Ag1 Cs1 Te2 (C2/m, monoclinic) / r2SCAN+rVV10 / energy above hull: 20 meV/atom / cohesive energy: 2.85 eV/atom / density: 5.65 g/cm³ / formation energy with spin-orbit coupling: -0.607 eV/atom
Cu1 O1 Ti3 (Cmcm, orthorhombic) / r²SCAN / width of hyperbolic range: 0.00 eV / mean interband ε2 from 800 to 2500 nm: 34
Ba3 Mo2 N2 O6 (R-3m, rhombohedral) / r²SCAN / mean Bader charge (Ba): 1.62 e / mean Bader charge (Mo): 2.44 e / mean Bader charge (O): -1.20 e / mean Bader charge (N): -1.26 e
Pt1 S5 Y6 (C2/m, monoclinic) / r²SCAN / absorption of a small sphere in water (400 to 700 nm): 35 μm²/μm³ / absorption of a small sphere in water (700 to 1350 nm): 7.1 μm²/μm³